Computed values

Q: What does r2SCAN meta-GGA give for V (vanadium) [Im3̄m, no. 229] (in tension along [111], other stresses relaxed)?
A: The elastic strain energy per atom under a tensile strain of 7.5% is 14.2 meV/atom, the elastic strain energy per atom under a tensile strain of 10% is 22.8 meV/atom, the elastic strain energy per atom under a tensile strain of 12.5% is 36.6 meV/atom, the elastic strain energy per atom under a tensile strain of 15% is 56.8 meV/atom, the elastic strain energy per atom under a tensile strain of 17.5% is 83.5 meV/atom and the elastic strain energy per atom under a tensile strain of 20% is 116.3 meV/atom.

Task: estimate the r2SCAN meta-GGA result for an O atom (bonded to 2 In and 1 Ga at 1.83 to 2.11 Å) in a-InGaO (In:Ga = 1:1) (defect-free, quenched sample 8) (remark: such values missed their lab check; a learned potential made the glass).
Answer: ¹⁷O NMR quadrupolar coupling parameter C_Q 5.48 MHz and asymmetry parameter η of the electric field gradient tensor 0.19

Task: estimate the r²SCAN+rVV10 result for the band of the symmetric Mo-O stretch of O bonded to Mo and two Ti (mixed with the Mo-O stretch of O bonded to Mo and Ti; one mode per cell) at the reacting site after the step MoO2Cl2 → MoO2Cl* + Cl* on bare rutile TiO₂(110) (1.1 nm² cell) (remark: such values missed their lab check in r2SCAN+rVV10; the product may have lower forms; less sure, as it couples to atoms that were held).
Answer: vibrational frequency in the harmonic approximation 662 1/cm

Q: What does HSE06 ΔSCF on r²SCAN+rVV10 geometries give for a C atom (in CH3AlCl; bonded to 3 H and Al) of the adsorbed product of the step O-H* + AlMe2Cl → O-AlMeCl* + CH4 on amorphous Ta₂O₅ with 4.7 OH groups/nm² (coverage 0.79 per nm²) (remark: its lab check passed, but had no case like this; one small patch, and a learned potential made the glass; the surface is metastable, as it has a lower form; the product may have lower forms)?
A: The E_B(C 1s) (adsorbate-free surface E_vac = 0, calibrated to one experimental line) is 287.64 eV.

Task: estimate the PBEsol on HSE06 geometries result for the tin–indium complex (Sn_Hf–In_Hf) in monoclinic hafnium oxide [P2₁/c, no. 14] (charge 0, spin 1/2, about C1 symmetry, nucleus: O with 2 Hf at 2.14 to 2.22 Å and 1 In at 2.22 Å, with the most spin) (remark: a lower, rearranged state exists).
Answer: ¹⁷O isotropic hyperfine coupling constant -18.5 MHz, ¹⁷O dipolar hyperfine coupling T (A∥ = a_iso + 2T) -72.8 MHz, ¹⁷O C_Q -6.97 MHz and Voronoi spin population of the atom 0.500 electrons

Q: What does r2SCAN meta-GGA give for C on Sb's site at the Sb core of the 90° Shockley partial in GaSb [F-43m] (Burgers vector 1/6⟨112⟩, line along ⟨110⟩, glide plane (111), core structure: glide set, with the double-period reconstruction, one defect per 17.3 Å of line)?
A: The shortest interatomic distance from C in the bulk crystal (charge state -1) is 2.07 Å and the q_Löwdin(C), bulk, defect charge -1 is -0.71 e.

Q: What does rev-vdW-DF2//r²SCAN+rVV10 give for the etch step (*N)SiF3 + H(g) → *N• + SiHF3(g) (H• breaking the last Si-N back bond, from the Si side; once the site has reacted with 2 HF) on β-Si₃N₄(0001) with F and NH coverages of 6.0 and 6.0 nm⁻² (1.50 nm² cell) (remark: r2SCAN+rVV10 missed its lab check on barriers; a lower path may exist; semilocal DFT tends to lower or remove radicals' barriers)?
A: The barrier height ΔE‡ above the adsorbed pre-reaction complex is 0.52 eV, the ΔE_TS vs. isolated reactants is 0.45 eV, the reverse activation energy relative to the adsorbed products is 0.38 eV and the overall energy barrier (largest increase from any state to a subsequent one, including desorption) is 0.52 eV.

Task: estimate the harmonic transition-state theory on optB88-vdW//rev-vdW-DF2 result for the reaction H2O* → OH* + H* on Mo(110) precovered with 6.2 I per nm² (1.12 nm² cell) (remark: the same calculation in rev-vdW-DF2 missed its lab check on clean surfaces' barriers; any barrier to entering the layer is left out).
Answer: log10 of the reactive uptake coefficient at 300 °C, excluding site blocking by the layer -3.2